First-principles data

Within r²SCAN, the (101) surface plane of La10S19 (#86) (terminated by S (out of LaS), with a half-occupied layer of S, La (out of LaS) and LaS beneath, from the bulk band edges) is found to have an electron affinity χ of 3.9 eV.